r²SCAN predicts that hexagonal PdMg3 (P6_3/mmc) has a Pd 4d electron count per atom (filled states) of 9.7 and an E_F-referenced center of mass of the occupied Pd 4d partial DOS of -3.28 eV. r²SCAN gives monoclinic GaTi8Sb2 (C2/m) a plasma frequency ω_p of 1.30 eV, an RMS Fermi velocity of 1.56 ×10⁵ m/s, an electrical resistivity times electron MFP of 48.3 ×10⁻¹⁶ Ω m², a minimum unscreened plasma frequency of 1.22 eV, a max. plasma freq. of 1.40 eV and a ρλ product along the best axis of 43.2 ×10⁻¹⁶ Ω m². r²SCAN predicts that orthorhombic Li4CaB2O6 (Pnnm) has a m_e* along c of 0.45 m₀, a m_e*[100] of 0.79 m₀ and an electron effective mass along [010] of 0.82 m₀. r²SCAN gives SrMg3Ir (Pm-3m) an avg. Bader charge (Sr) of 1.30 e, an avg. Bader charge (Mg) of 1.25 e and an avg. Bader charge (Ir) of -5.06 e. r²SCAN predicts that Mg2Pd5 (C2/c) (remark: metallic, and in good metals electrons carry most of the heat) has a K/μ of 2.99, a longitudinal elastic wave velocity (v_l) of 4.65 km/s, a v_t of 2.24 km/s, an average acoustic velocity of 2.51 km/s, a Debye temperature (Θ_D) of 301 K and a minimum phonon thermal conductivity of 0.82 W m⁻¹ K⁻¹. HSE06 predicts that monoclinic Ti2O(AsO4)2·H2O (C2) has a calculated bandgap energy of 5.0 eV. r²SCAN gives rhombohedral CuCo2La (R3m) a ρλ product along the least favorable axis of 30.3 ×10⁻¹⁶ Ω m². r²SCAN gives tetragonal Ga2Mg2Y (I4/mmm) a real dielectric function ε_1(633 nm) of -8.7 and an ε_2 at 633 nm of 18. HSE06 predicts that hexagonal GaAuZr (P6_3mc) has a calculated bandgap energy of 0.0 eV. r²SCAN+rVV10 predicts that orthorhombic UNiCsS3 (Cmcm) has a total magnetic moment per atom of 0.2 μB per atom. r²SCAN+U gives monoclinic Rb2MnSO4F3 (P2_1/c) an E_hull of 0.0 meV atom⁻¹ and a theoretical density of 3.51 g cm⁻³. r²SCAN predicts that monoclinic SnPt2Mg8 (C2/m) has a calculated E_g (with SOC) of 0.00 eV.